We ran r2SCAN on the (100) surface of Sr4Bi2O (space group I4mm) (5.0 Å film) and found that its surface energy is 0.60 J/m².

When the (10-11) surface plane of ilmenite-type TiZnO3 (slab thickness = 12.5 Å) is calculated with r2SCAN, the electron affinity is 3.70 eV.

When Li substituting for Pb (site 4 of 7) in Pb7S3SeTe3 (space group Cm) (1 in 21) is calculated with r2SCAN, the substitution energy is -0.34 eV.

We ran r2SCAN+SOC on the (100) surface plane of IrRuLaP2 (space group P4/nmm, No. 129) (slab thickness = 6.3 Å) and found that its work function is 3.79 eV.

When TiS3 (space group P21/m, No. 11) is calculated with HSE06+D3(BJ), the theoretical widest gap near the Fermi level is 1.060 eV and the theoretical gap between filled and empty levels is 1.060 eV. In the lab, it shows a band gap of 1.3 eV.

We ran PBEsol+DMFT on Fe5Pt2Pd2Ni (space group P4mm) and found that its largest lasting moment of a d shell in the paramagnet is 2.696 μB and its largest instantaneous moment of a d shell is 2.869 μB.

When ScYN2 (space group P2/m, No. 10) is calculated with HSE06, the theoretical widest gap near the Fermi level is 0.979 eV and the theoretical gap between filled and empty levels is 0.979 eV.

We ran HSE06+D3 on a sheet of ScInS3 (space group P21/m) (2 layers) and found that its mean electron effective mass is 0.65 electron masses.

We ran r2SCAN on Zn(Al) in AlPdSrBa (space group R3m, No. 160) (1/7 substitution) and found that its lattice constant a is 4.450 Å, its lattice constant c is 25.75 Å, its mean distance from the doped site to its 3 nearest neighbours is 2.638 Å and its change in volume per atom is -0.433 %.

We ran HSE06 on a neutral Ge interstitial in La2ScGe2 (space group P4/mbm) (30-atom cell) and found that its density of states within about 0.4 eV of the Fermi level is 0.462 states/eV per atom.

We ran rVV10 on AgC4N3 (space group Ima2) (remark: doubtful) and found that its hole mass (harmonic mean over directions) is 2.219 m_e.

We ran HSE06 on the (010) surface plane of TlSrO2Br (space group P21/m, No. 11) (slab thickness = 8.7 Å) and found that its mean distance to the nearest neighbour is 2.285 Å, its distance between the film's outermost nuclei is 7.235 Å and its shortest distance between two atoms is 1.970 Å.